Q: What does r2SCAN+rVV10 give for the reaction O-H* + Hf(NEtMe)4 → O-Hf(NEtMe)3* + HNEtMe (first ligand exchange) on amorphous SiO₂ with 4.1 OH/nm² (surface supercell of 1.45 nm²) (remark: one patch of a glass that a learned potential made)?
A: The transition-state Bader charge of the reacting O atom is -1.56 e, the transition-state Bader charge of the reacting H atom is 0.56 e, the transition-state Bader charge of the reacting Hf atom is 2.40 e and the transition-state Bader charge of the reacting N atom is -1.26 e.